AgCoCuSn (Pmm2) | DFT-PBEsol | density 9.909 g/cm³ | mean distance to the nearest neighbour 2.618 Å | lattice constant a 3.968 Å | lattice constant b 4.007 Å | lattice constant c 7.358 Å | mean distance from the Co site to its 12 nearest neighbours 2.673 Å
Hf2KO6Y (Amm2) | DFT-PBEsol | density 7.012 g/cm³ | mean distance to the nearest neighbour 2.134 Å | lattice constant a 8.214 Å | lattice constant b 5.709 Å | lattice constant c 5.868 Å | mean distance from the Y site to its 11 nearest neighbours 2.745 Å
Se3TeW2 (P-3m1) | PBE+D3(BJ) | density 9.700 g/cm³ | mean distance to the nearest neighbour 2.569 Å | lattice constant a 3.332 Å | lattice constant c 26.07 Å | mean distance from the W site to its 6 nearest neighbours 2.583 Å
Ag5CuGe2 (Pm) | DFT-PBEsol | density 9.655 g/cm³ | mean distance to the nearest neighbour 2.749 Å | lattice constant a 4.919 Å | lattice constant b 4.552 Å | lattice constant c 5.747 Å | β of the conventional cell 90.94 °
NbS8W3 (P-6m2) | PBE+D3(BJ) | density 7.059 g/cm³ | mean distance to the nearest neighbour 2.421 Å | lattice constant a 3.188 Å | lattice constant c 24.08 Å | mean distance from the Nb site to its 6 nearest neighbours 2.442 Å
Cu3Au-type Cu3Pd | DFT-PBE | density 9.619 g/cm³ | mean distance to the nearest neighbour 2.627 Å | lattice constant a 3.715 Å | mean distance from the Pd site to its 12 nearest neighbours 2.627 Å; vs measured: a = 3.7 Å (L1_2 (AuCu3 type), composition approximate)
WPtTe4 (Cm), at 3 GPa | r²SCAN+D3(BJ) | density 9.985 g/cm³ | mean distance to the nearest neighbour 2.653 Å | mean distance from the Pt site to its 6 nearest neighbours 2.690 Å
BeCd2S3 (P3m1) | DFT-PBEsol | density 4.335 g/cm³ | mean distance to the nearest neighbour 2.307 Å | lattice constant a 3.867 Å | lattice constant c 9.764 Å | mean distance from the Be site to its 4 nearest neighbours 2.242 Å